compound & space group & system & theory & remark & formation energy E$_{f}$ [eV] \\
\hline
Ag$_{6}$InGa$_{8}$ & R$\bar{3}$ & neutral Ga-site vacancy (9-fold site), 30-atom host supercell, chemical potentials taken from the elemental phases & BEEF-vdW & doubtful: it includes the strain energy of another functional's geometry & 0.03 \\